First-principles data

We ran PBEsol on As diffusion in bulk fcc Rh (remark: the same calculation in r2SCAN missed its lab check) and found that its migration barrier of the pair of substitutional As and a vacancy on Rh sites is 1.47 eV.